First-principles data

With r²SCAN+D3(BJ), we obtain for ZrNiAs [Cmcm] (-1.6% biaxial strain in the (001) plane) a volume of 16.4 Å³ per atom.
Calculations on CaIrCoSi₂ [F222, No. 22] (F222 ordering) with r²SCAN yield a volume of 15.8 Å³ per atom.
Calculations on TiTaMoCo [F4̄3m, No. 216] with r²SCAN yield an electronic density of states near the Fermi level (within about 0.2 eV) of 0.514 states/eV per atom, an average electron speed at the Fermi level of 3.196 10⁵ m/s, a Hill shear modulus of 100.8 GPa, an aggregate Young's modulus Y (VRH) of 261.0 GPa, a c11 of 394.9 GPa and a c12 of 120.6 GPa.
With r²SCAN, we obtain for Mn₄GaC₂As [P6̄m2, No. 187] (nonmagnetic calculation) a volume of 10.8 Å³ per atom.
With r²SCAN, we obtain for AuAgGa₂ [Cmcm, No. 63] a formation enthalpy of -0.06 eV atom⁻¹.
Calculations on BeCd₅S₆ [P3m1, No. 156] with r²SCAN yield a formation enthalpy of -0.78 eV atom⁻¹.
With PET-MAD-S 1.6 (machine-learned potential), we obtain for Rb₂CaMgSb₂ [P4̄m2, No. 115] a c44 of 9.75 GPa, a Poisson's ratio (Voigt–Reuss–Hill average) of 0.240, a polycrystalline longitudinal elastic wave velocity vl of 3.280 km/s, a vt (polycrystal) of 1.918 km/s and an elastic-constant Debye temperature TD of 189.8 K.
With GGA-PBEsol, we obtain for MnNi₂In₃ [P4/mmm, No. 123] a volume of 15.5 Å³ per atom.